{"compound": "the reaction Ru(Me-amd)2(CO)2(g) + 4 HCOOH(g) → Ru(s) + 4 HCN(g) + 10 CO(g) + 11 H2(g)", "system": "Me-amd: N,N'-dimethylacetamidinate", "method": "r²SCAN+rVV10//rev-vdW-DF2", "remark": "this method missed its lab check, putting depositions too far uphill", "reaction energy without zero-point or thermal corrections [eV]": 21.11, "reaction Gibbs energy at 200 °C with all gaseous species at partial pressures of 1 bar [eV]": 4.83, "reaction Gibbs energy at 300 °C with all gaseous species at partial pressures of 1 bar [eV]": 2.09, "reaction Gibbs energy at 400 °C with all gaseous species at partial pressures of 1 bar [eV]": -0.67}
{"compound": "the reaction MoOCl4(g) + 3 H2(g) → Mo(s) + 4 HCl(g) + H2O(g)", "method": "optB88-vdW//rev-vdW-DF2", "remark": "this method missed its lab check, putting depositions too far uphill", "reaction energy without zero-point or thermal corrections [eV]": 1.15, "reaction Gibbs energy at 200 °C with all gaseous species at partial pressures of 1 bar [eV]": 0.51, "reaction Gibbs energy at 300 °C with all gaseous species at partial pressures of 1 bar [eV]": 0.33, "reaction Gibbs energy at 400 °C with all gaseous species at partial pressures of 1 bar [eV]": 0.17}